compound  symmetry  functional  remark  B/G  speed of sound (longitudinal) [km s⁻¹]  transverse sound velocity [km s⁻¹]  mean sound velocity v_m [km s⁻¹]  Debye characteristic temperature [K]  theoretical minimum κ_L [W/(m K)]
Cu2Cr3TaS8  R-3m, rhombohedral  r2SCAN  -  2.18  5.66  3.02  3.37  386  0.96
CuMn2Te4  Fd-3m, cubic  r2SCAN+rVV10  metallic, and in good metals electrons carry most of the heat  3.09  3.60  1.71  1.93  195  0.45
ScPdAgAl  F-43m, cubic  r2SCAN  metallic, and in good metals electrons carry most of the heat  3.74  4.83  2.15  2.42  282  0.77
ScO2  C2/m, monoclinic  r2SCAN  -  2.01  8.87  4.85  5.41  734  2.1
PrPd2Ga  Pnma  r2SCAN  metallic, and in good metals electrons carry most of the heat  3.16  4.10  1.93  2.17  241  0.61
BaNiAl4  Pmma, orthorhombic  r2SCAN  metallic, and in good metals electrons carry most of the heat  1.30  5.31  3.28  3.61  391  0.87
Rb2Ce2S5  Cmce, orthorhombic  r2SCAN+rVV10  -  2.22  4.13  2.19  2.45  245  0.54
Cr2SbTe6  P-31m, trigonal  r2SCAN+rVV10  metallic, and in good metals electrons carry most of the heat  2.17  3.44  1.84  2.05  202  0.43